We ran SOGGA on 27R-SiC and found that its calculated band gap E_g is 1.8 eV. As measured, SiC (6H, P63mc) has a band gap of 3.0 eV (300 K). When LuCuO2 (#194) (-1% (10-10) biaxial strain) is calculated with optB88-vdW, the calculated lowest direct band-gap energy E_dir is 2.466 eV. We ran PET-MAD-S 1.6 (machine-learned potential) on Zr2Ru3In (#123) and found that its Hill shear modulus is 78.06 GPa, its aggregate Young's modulus Y (VRH) is 200.0 GPa, its C11 is 315.9 GPa, its C12 is 82.94 GPa, its C13 is 67.22 GPa and its C33 is 304.3 GPa. When SiSn (P-6m2) (-2% biaxial strain in the (0001) plane) is calculated with r²SCAN, the lowest zone-center optical phonon frequency (negative if imaginary) is 49.87 cm-1, the mean phonon thermal conductivity κ_ph at a temperature of 300 K is 63.47 W/(m K), the κ_L perpendicular to c at 300 K is 70.16 W/(m K), the c-axis κ_lat at 300 K is 50.09 W/(m K) and the orientation-averaged phonon thermal conductivity at 300 K for isotopically pure material is 74.47 W/(m K).